At the HSE06 on r2SCAN geometries level, GaN (hexagonal, P63mc) with 2.78% Zn occupancy on the Ga site (1.2×10²¹ cm⁻³) (non-SOC calculation, ordered array of neutral impurities, host at its undoped r2SCAN lattice constants) (remark: not checked against measurements; unreliable, as the coarse k-mesh may polarize the carriers falsely; its carriers are neither clearly free nor bound) shows a CBM exchange splitting ΔE_ex (minority − majority) of 0.014 eV.